First-principles data

According to r2SCAN+rVV10, the TiN/o-HfO2/TiN stack in short circuit ((001)-oriented Pca2_1 film, Ti-terminated (111) electrodes) (8 cation planes thick, rock-salt TiN strained to fit the film, abrupt single-domain model, polarization counted from cubic fluorite, with 1/2 F added for each outermost cation at its top interface, polarized toward the top interface, planes counted from the interface that the polarization points away from) (remark: not checked against measurements) has an out-of-plane polar cation–anion displacement in cation layer 2 of 0.26 Å, an out-of-plane polar cation–anion displacement in cation layer 3 of 0.27 Å, an out-of-plane polar cation–anion displacement in cation layer 4 of 0.27 Å, an out-of-plane polar cation–anion displacement in cation layer 5 of 0.28 Å, an out-of-plane polar cation–anion displacement in cation layer 6 of 0.28 Å and an out-of-plane polar cation–anion displacement in cation layer 7 of 0.27 Å.